Computed values

r2SCAN+rVV10 gives Ba<sub>8</sub>Sb<sub>4</sub>H<sub>2</sub>O (I4/mmm) a lattice mismatch strain on Si(001) (best symmetry-preserving match) of 4.9 %, a minimal coincident interface area (MCIA) with Si(001) at 2% tolerance of 133 Å² and an ε<sub>misfit</sub> on Si(001) (best simple lattice match) of 4.9 %.